Calculated properties

compound	symmetry	system	method	remark	result
single Mo adatom on the adsorbate-free Ti-terminated TiN(111) face	-	-	transition-state theory on rev-vdW-DF2	the same calculation in r2SCAN+rVV10 missed its lab check on barriers; the search for paths was incomplete; a saddle lies slightly off the traced path; the program warned about an electronic state	k_hop per path along the easiest direction (T = 25 °C) 7.9e+08 s⁻¹; k_hop per path along the easiest direction (T = 100 °C) 4e+09 s⁻¹; k_hop per path along the easiest direction (T = 250 °C) 2.5e+10 s⁻¹; k_hop per path along the easiest direction (T = 400 °C) 7.1e+10 s⁻¹
Cl at the Σ19 (331) symmetric tilt boundary about the [1-10] axis in fcc Cu	-	one solute atom per 1.11 nm²	PBEsol	the same calculation in r2SCAN missed its lab check	segregation energy at the most stable site, relative to a substitutional site in bulk Cu (negative = favorable segregation) -0.91 eV
hydroxylated β-Ga2O3(010) (initially 5.8 terminal and 5.8 bridging OH/nm²) with 8.7 OH/nm² replaced by F	-	1.37 nm² cell	r2SCAN+rVV10	a rebuilt layer, which a real surface needn't reach; from a provisional projection	⟨ICOHP⟩ of F–Ga bonds, added F bound to 1 Ga -7.18 eV; ⟨ICOBI⟩(F–Ga), added F, CN_Ga = 1 0.67
amorphous In-Ga-Zn-O (In:Ga:Zn = 3:1:2)	-	Zn atom (bonded to 4 O; 2.51 Å from the defect) at an O vacancy (charge +2; the missing O was bonded to 1 In and 3 Zn; nearest metals Zn at 2.2 Å, In at 2.3 Å, Zn at 2.5 Å, Zn at 2.5 Å and Zn at 3.4 Å)	HSE06 on r2SCAN geometries	such values missed their lab check; a learned potential made the glass	C_Q (e²qQ/h) of ⁶⁷Zn 35.6 MHz
amorphous In-Ga-Zn-O (In:Ga:Zn = 1:1:4)	-	O atom (bonded to 4 Zn; 2.98 Å from the defect) at an O vacancy holding one H (charge -1; as H on metal; the missing O was bonded to 1 In, 1 Ga and 2 Zn; nearest metals Zn at 1.6 Å, In at 1.6 Å, Zn at 2.1 Å, Zn at 2.4 Å and Ga at 2.9 Å)	r²SCAN	such values missed their lab check; a learned potential made the glass; it may ionize in a larger cell; metals trap two of the electrons, and in HSE06 such forms are almost never as stable as charge +1	¹⁷O C_Q -2.47 MHz; ηQ 0.73
the aqueous conversion of [CoF4(H2O)2]⁻ (octahedral, singlet) to [CoF4(H2O)]⁻ (trigonal bipyramidal, quintet)	-	balanced by liquid water	LC-ωPBE-D3(BJ)/SMD//B3LYP-D4 with no outer waters	not checked against measurements	ΔG⦵ at 25 °C -28.4 kJ mol⁻¹
polar orthorhombic (Pca21) Hf0.5Zr0.5O2 with Sc on 6.25% of the cation sites, compensating vacancies on 1.56% of the O sites and uncompensated vacancies on 3.12% of the O sites	-	stress-free, one quasi-random Hf15Zr15Sc2O61 cell, single domain, axis 1 the long one and 3 along the polarization as counted from fluorite	r2SCAN+rVV10	not checked against measurements	e33 -1.66 C m⁻²; e31 -1.31 C m⁻²; e32 -1.48 C m⁻²; e15 -0.19 C m⁻²; e24 0.63 C m⁻²
additional H atom in a-Ta50N32O18	-	mean over cells, without zero-point energy	r²SCAN	not checked against measurements; a learned potential made the glass	E_sol (most stable site, per atom, vs. H2 gas) -0.64 eV
single gas-phase pair of neutral P and Hg atoms	-	lowest electronic state found, head-on collision, by centre-of-mass energy	scalar-relativistic LDA	not checked against measurements	r_min at 1000 eV 0.592 angstrom; r_min at 3000 eV 0.4147 angstrom
metal-insulator-metal stack (monoclinic HfO2(010), W(110) electrodes, O excess of 5.6 atoms/nm²)	-	N on O's site (1.7 Å into the monoclinic HfO2(010) from the electrode's outer plane; nearest its centre are N at 0.0 Å, W at 2.0 Å and W at 2.1 Å) in a stack	PBEsol on r2SCAN geometries	atoms' shifts narrowly missed their lab check; one small model of the interface	defect-induced initial-state ΔEB(W 4f) for one atom at a distance of 2.0 Å from the defect center 0.00 eV; defect-induced initial-state ΔEB(W 4f) for one atom at a distance of 2.1 Å from the defect center 0.05 eV; mean initial-state Hf 4f core-electron binding energy shift (ΔCEBE) induced by the defect on 2 atoms lying 2.1 Å from its centre -0.19 eV; mean initial-state O 1s core-electron binding energy shift (ΔCEBE) induced by the defect on 2 atoms lying 2.7 Å from its centre 0.00 eV; defect-induced initial-state ΔEB(O 1s) for one atom at a distance of 2.8 Å from the defect center -0.08 eV; initial-state O 1s binding-energy shift caused by the defect (mean over 2 atoms 2.9 Å from the defect's centre, the 3rd highest in value of 3 sorts there) -0.06 eV
Al2Ti	Cmmm	with the a axis shorter than b	RPBE + defect scattering theory	not checked against measurements; it's magnetic in only some functionals	ρ0 per at.% excess Ti (dilute limit, Ti_Al antisite, Wyckoff position 2b) 32.1 micro-ohm cm
dried a-SiO2 with strained, exposed Si atoms and 1.4 free OH groups per nm²	-	Si atom (in C4H13N2Si; bonded to H and 2 N, and to O of the surface) of reacted SiH(NMe2)3 (split into C4H13N2Si (on O) and C2H6N (on Si)), coverage 0.69 per nm²	r2SCAN+rVV10	one small patch, and a learned potential made the glass; the surface is metastable, as it has a lower form; other products may be lower	length of the Si–H bond 1.48 angstrom; distance from Si to its nearest bonded N neighbour 1.71 angstrom; Si-N bond length (max) 1.74 angstrom; silicon–oxygen bond distance to the surface 1.64 angstrom; height above the topmost non-hydrogen atom of the adsorbate-free surface 0.6 angstrom
gas-phase reaction Ru(MeCp)(dmpd) + H2 → Ru(dmpd)H + MeCpH	-	dmpd: 2,4-dimethylpentadienyl	transition-state theory on r2SCAN-D4//PBE0-D3(BJ)	not checked against measurements; the saddle lies below the separated products; oxidative addition wasn't searched	log10 of the pseudo-first-order rate coefficient (s⁻¹) at 200 °C under 100 Pa of the co-reactant -20.5; log10 of the pseudo-first-order rate coefficient (s⁻¹) at 300 °C under 100 Pa of the co-reactant -15.1; log10 of the pseudo-first-order rate coefficient (s⁻¹) at 400 °C under 100 Pa of the co-reactant -11.4
cleavage of the Si–O bond by aqueous HF2⁻ in the SiF3-OSi(OH)3 cluster model of SiO2	-	3 further explicit waters, etchant at 1 mol/L, associative path	DLPNO-CCSD(T)/CBS//B3LYP-D4 plus ωB97M-V/SMD solvation	this method missed its lab check	free energy of the pre-reaction complex with respect to the isolated reactants at 25 °C 7.6 kJ mol⁻¹; ΔG at 25 °C from the separated reactants to the first transition state (Si–F bond formation with hydrogen transfer) 14.1 kJ mol⁻¹; Gibbs free energy at 25 °C of adduct intermediate Int1 referenced to the infinitely separated reactants -28.2 kJ mol⁻¹; ΔG_TS2 (Si-F bond forming + H transfer, T = 25 °C, relative to the free reactants) -0.8 kJ mol⁻¹; relative free energy at 25 °C of the adduct formed as the second intermediate, with the sum of the isolated reactants set to zero -17.0 kJ mol⁻¹; Gibbs free energy of the third intermediate (adduct) relative to the separated reactants at 25 °C -38.7 kJ mol⁻¹
InGaZnO4 in a low-density amorphous state at 5.24 g/cm³	-	O atom (neighbours Ga at 1.93 Å (which has 4 O), Zn at 1.97 Å (4 O), Zn at 2.01 Å (4 O), In at 2.33 Å (4 O); 3.27 Å from the defect) at an O vacancy holding one H (charge 0; as H on metal; the missing O was bonded to 1 In, 1 Ga and 1 Zn; nearest metals Ga at 1.9 Å, Zn at 2.3 Å, In at 2.3 Å, Zn at 2.7 Å and In at 3.2 Å)	r²SCAN	not checked against measurements; a learned potential made the glass; it may ionize in a larger cell; this form is never the stable one in HSE06	¹⁷O Fermi contact term -116 MHz; principal value of A(¹⁷O) with the smallest magnitude -104 MHz; principal ¹⁷O HFCC (middle in magnitude) -104 MHz; principal ¹⁷O hyperfine coupling constant of largest magnitude -140 MHz
gaseous In(hmds)	-	name: (bis(trimethylsilyl)amido)indium	PBE0-D3(BJ)//ωB97X-D3(BJ)	not checked against measurements	vertical IP 7.88 eV; adiabatic ionisation energy 7.41 eV; vertical electron affinity 0.18 eV; adiabatic electron affinity (AEA) 0.41 eV; anion vertical detachment energy 0.53 eV